First-principles data

Cs2LiAl3F12 (R-3m), mobile electrons; HSE06 + SOC; maximum power factor divided by relaxation time at 300 K: 3.0 ×10¹⁰ W/(m K² s); maximum power factor divided by relaxation time at 600 K: 8.2 ×10¹⁰ W/(m K² s); maximum power factor divided by relaxation time at 900 K: 15 ×10¹⁰ W/(m K² s)
BaGe2S5 (Fd-3m), mobile electrons; r2SCAN + SOC; maximum power factor divided by relaxation time at 300 K: 11 ×10¹⁰ W/(m K² s); maximum power factor divided by relaxation time at 600 K: 17 ×10¹⁰ W/(m K² s); maximum power factor divided by relaxation time at 900 K: 24 ×10¹⁰ W/(m K² s)
In2TeSe2 (I41md), mobile electrons; HSE06 + SOC; maximum power factor divided by relaxation time at 300 K: 2.9 ×10¹⁰ W/(m K² s); maximum power factor divided by relaxation time at 600 K: 12 ×10¹⁰ W/(m K² s); maximum power factor divided by relaxation time at 900 K: 22 ×10¹⁰ W/(m K² s)
Hf2TiPt4Sb4 (I-42m), p-type conduction; HSE06 + SOC; maximum power factor divided by relaxation time at 300 K: 14 ×10¹⁰ W/(m K² s); maximum power factor divided by relaxation time at 600 K: 33 ×10¹⁰ W/(m K² s); maximum power factor divided by relaxation time at 900 K: 48 ×10¹⁰ W/(m K² s)